DFT results

wurtzite beryllium sulfide by GW (G0W0 from PBE) -> theoretical E_gap 5.03 eV [lab value: BeS (F-43m): band gap = 5.5 eV]
Sb2S3, sheet, +1% biaxial strain in its plane by SCAN -> theoretical E_gap 0.84 eV
cubic intermetallic HfAu [Pm-3m] by GGA-PBE -> theoretical E_gap 0.00 eV
Mo2S2SeTe [P3m1], -1% biaxial strain in the (0001) plane by LDA (VWN) -> theoretical E_gap 0.34 eV
LiAlO2 [R-3m] by PBEsol+U+D3 -> theoretical E_gap 3.86 eV
monoclinic hafnium tin sulfide (HfSn3S8) [C2/m], ε_biax = +1% in the (100) plane by TPSS -> theoretical E_gap 0.59 eV
SiC [P3m1], at 0.5 GPa by GGA-PBE -> theoretical E_gap 0.00 eV [lab value: SiC (6H) at ambient pressure: band gap = 3.0 eV (indirect, approximate)]
trigonal CGe6Sn [P3m1], +2% [0001] uniaxial strain by MS2 -> theoretical E_gap 0.00 eV